HfCoAs (F-43m) was studied in r²SCAN, where its Hf-projected ⟨ωph⟩ equals 140 cm^-1, its Co-projected ⟨ωph⟩ equals 232 cm^-1 and its As-projected ⟨ωph⟩ equals 198 cm^-1.
Nb4CoP (P4/mcc) was studied in r²SCAN, where its mean onsite force constant of the niobium atoms equals 168 N/m, its mean onsite force constant of the cobalt atoms equals 179 N/m and its mean onsite force constant of the phosphorus atoms equals 173 N/m.
Sn2O3 (tin sesquioxide) (C2/m) was studied in r2SCAN + spin-orbit coupling, where its thermoelectric power of the undoped crystal at 900 K with density-of-states scattering equals -836 μV/K.
Within r2SCAN+rVV10, Ag2GeTe2Se (Cmc21) is found to have a ⟨ωph⟩ of 113 cm^-1, a Debye temperature from the mean lattice vibrational frequency of 216 K, a largest gap in the vibrational density of states (VDOS) of 27 cm^-1, a ZPVE of 21.0 meV/atom and an isochoric specific heat capacity (298 K) of 0.233 kJ/(kg K).